Simulation summary

- As in place of one Si atom in the top plane of the Ru/Si-terminated CsCl-type RuSi(110) surface: rev-vdW-DF2 (remark: this method missed its lab check on pure metals) substitutional incorporation energy (As source: gaseous AsH3 minus 3/2 H2, Si sink: crystalline Si) -0.69 eV, energy of the impurity at this site relative to the same kind of site 4.2 Å deep (negative means more stable here) -1.26 eV
- single Al vacancy at the Al-terminated (111) surface of C15 Al2Sc, ideal cut, lowest-energy termination: PBEsol + transition-state theory with r²SCAN vibrations (remark: the same calculation in r2SCAN missed its lab check on pure metals' adatoms) log10 of the defect diffusion coefficient in cm²/s at 300 °C -6.1, log10 of the surface diffusion coefficient for mass transport times layer thickness, δD_s in cm³/s, at 100 °C for the stoichiometric crystal -28.3, log10 of the surface diffusion coefficient for mass transport times layer thickness, δD_s in cm³/s, at 300 °C for the stoichiometric crystal -21.5, log10 of the surface diffusion coefficient for mass transport times layer thickness, δD_s in cm³/s, at 400 °C for the stoichiometric crystal -19.6
- gas-phase dissociative ionization e⁻ + SiH2MeCl → SiHMeCl⁺ + H + 2 e⁻: r²SCAN-D4//ωB97X-D3(BJ) (remark: not checked against measurements) thermochemical reaction threshold ΔE(0 K) 11.09 eV
- CH3NH2 adsorbed on the W(110) surface: detailed balance with unit sticking on RPBE//rev-vdW-DF2 (remark: the same calculation in rev-vdW-DF2 missed its lab check on binding energies) log10 of the thermal desorption rate constant k_des in s⁻¹ at 200 °C 9.4, log10 of the thermal desorption rate constant k_des in s⁻¹ at 300 °C 10.6, log10 of the thermal desorption rate constant k_des in s⁻¹ at 400 °C 11.4
- Si(111), with one H on each top Si atom, recoil ejection of Si from the surface, kick along the outward normal to the Si atom, which has 4 Si-Si bonds to the surface and lies 2.26 Å below the highest atom, 1.15 nm² cell at 0 K, one trajectory after a recoil of 13.28 eV: r²SCAN molecular dynamics silicon height increase Δh at 49.03 fs 3.55 Å, silicon height increase Δh at 60.52 fs 4.03 Å, silicon height increase Δh at 75.92 fs 4.55 Å, silicon height increase Δh at 93.03 fs 5.02 Å, silicon height increase Δh at 115.03 fs 5.51 Å
- surface reaction Al(C2H5)(acac)(ads) → Al(C2H5)(ads) + acac(ads) on Al/Ir-terminated IrAl(110), acac: acetylacetonate: r²SCAN+rVV10//rev-vdW-DF2 (remark: this method puts whole depositions too far uphill) reaction energy relative to isolated adsorbed species, without coadsorbate interactions 0.91 eV
- 4H-SiC (P6_3mc, No. 186), vacancy on the C sublattice neighboring N on the C site, in the lowest form on its migration path: r2SCAN meta-GGA (remark: a rival form or path lies close; the pair may not be bound; not checked against measurements) relaxation volume (charge state +2, electron reservoir at the VBM) -3.5 Å³, Ω_rel for q = +2 with EF at the conduction-band minimum -2.7 Å³
- rutile (TiO2), H in an interstitial position neighboring H in an interstitial position, charge +1, spin 1/2, about C1 symmetry: HSE06 hybrid DFT (remark: this charge is never the stable one) total hydrogen spin population 0.00 electrons, total oxygen spin population 0.05 electrons, total titanium spin population 0.95 electrons
- low-density a-InGaZnO4 model with ρ = 5.24 g·cm⁻³, O atom (bonded to 1 In and 2 Zn; 3.60 Å from the defect) at an O vacancy (charge 0; the missing O was bonded to 1 Ga and 3 Zn; nearest metals Ga at 1.6 Å, Zn at 1.7 Å, Zn at 2.5 Å, Zn at 2.6 Å and Zn at 3.7 Å): r2SCAN meta-GGA (remark: such values missed their lab check; a learned potential made the glass) C_Q (e²qQ/h) of ¹⁷O 3.78 MHz, EFG tensor asymmetry 0.39
- amorphous Al2O3 with 7.2 OH per nm², reaction W(CO)6 → W(CO)5* + CO at a full inhibitor layer of (dimethylamino)trimethylsilane (bound by SiMe3(NMe2) + H* → SiC3H9* + C2H7N; 2.7 per nm²), less one molecule per cell,, 1.11 nm² cell: rev-vdW-DF2//r²SCAN+rVV10 (remark: not checked against measurements; one patch of a glass that a learned potential made; the slab has a lower form) saddle-point energy relative to the isolated reactants 0.97 eV, activation barrier relative to the adsorbed state 1.47 eV, shift of the transition-state energy by the inhibitor, inhibited less uninhibited surface, each at its best site 0.28 eV, reaction energy with the products still adsorbed, referenced to the separated reactants 0.09 eV, reaction energy including product desorption, relative to the separated reactants 0.31 eV
- cleavage of the Zr-N bond by aqueous F⁻ in the Zr(OH)3-NHZr(OH)3 cluster model of an oxidized Zr nitride surface, 3 further explicit waters, etchant at 1 mol/L, a path on which the metal first binds the new group: ωB97M-V/SMD//B3LYP-D4 (remark: this method missed its lab check; the metal has fewer neighbors than in many solids, so may react far more easily than its film; the metal may hold too few waters; ωB97M-V's barriers on metals are below measured ones; forms with a further bridge, which can be much lower, were left out) Gibbs free energy of activation ΔG‡ at 25 °C for the greatest climb from the reactants or any previously reached minimum 58.2 kJ mol⁻¹, base-10 logarithm of the per-bond Eyring rate in s⁻¹ at 25 °C and an etchant concentration of 1 mol L⁻¹ 2.6
- amorphous Ga2O3 (a-Ga2O3), Ga atom (bonded to 5 O at 1.85 to 2.24 Å), defect-free, quenched sample 4: r2SCAN meta-GGA (remark: such values missed their lab check; a learned potential made the glass) gallium-71 quadrupolar coupling C_Q 14.5 MHz, EFG tensor asymmetry 0.51
- Sr in place of Hf at the 180° domain wall on (010) in polar orthorhombic (Pca21) Hf0.5Zr0.5O2, with the tetragonal pattern reversed and the polar layers in register, which is locally Pbca, cations ordered in planes that alternate along c, charge -2, defect at (0, 0, 0) of the non-polar parent's cell, one defect per 53 Å² of wall, wall moving with oxygen crossing the cation plane: r²SCAN on r²SCAN+rVV10 geometries (remark: not checked against measurements; uncorrected for its images' field, which can attract the wall) domain-wall step barrier through the defect, easier direction 0.832 eV, barrier to the wall stepping through the defect in the less favorable direction 0.908 eV, highest overall energy barrier for domain-wall motion past the defect in the easier direction 0.891 eV, overall energy barrier for the domain wall to pass the defect, harder direction 0.998 eV
- host O atom near the interface of a-Al2O3 on a-InGaZnO4, 1.6 Å into the amorphous InGaZnO4 from interface 2, total charge +1, reaction: O-H → H on another O, sought towards the channel's middle: r2SCAN meta-GGA (remark: one path at one site in one model; an end point may not be fully relaxed; may include a change elsewhere in the stack; the products have a lower arrangement; not checked against measurements) reverse energy barrier 0.46 eV
- amorphous mixed oxide of indium, gallium and zinc in the atomic proportions 2:2:1, hydroxyl's H at interstitial H (charge +1): r2SCAN meta-GGA (remark: such values missed their lab check, which had only other elements; a learned potential made the glass; some sites include a lasting rearrangement of the glass) site-averaged ²H NMR quadrupolar coupling magnitude C_Q (3 sites whose oxygen is bonded to 2 indium and 1 gallium neighbours) 0.256 MHz, site-averaged ²H NMR quadrupolar coupling magnitude C_Q (4 sites whose oxygen is bonded to 2 indium and 1 zinc neighbours) 0.240 MHz, size of the quadrupole coupling C_Q of ²H (mean over the 3 sites where its O is bonded to 3 In) 0.217 MHz, site-averaged ²H NMR quadrupolar coupling magnitude C_Q (5 sites whose oxygen is bonded to 1 indium and 1 gallium neighbours) 0.179 MHz, size of the quadrupole coupling C_Q of ²H (mean over the 4 sites where its O is bonded to 1 In, 1 Ga and 1 Zn) 0.264 MHz, site-averaged ²H NMR quadrupolar coupling magnitude C_Q (3 sites whose oxygen is bonded to 1 indium and 1 zinc neighbours) 0.249 MHz
- Si3H8* → SiH3SiH2* + SiH3* on the Ni/Si-terminated NiSi(010) surface (b < a < c): harmonic transition-state theory on r²SCAN+rVV10//rev-vdW-DF2 (remark: the same calculation in rev-vdW-DF2 missed its lab check on barriers) common logarithm of the reaction probability per molecule striking the surface from the gas at 300 °C 0.0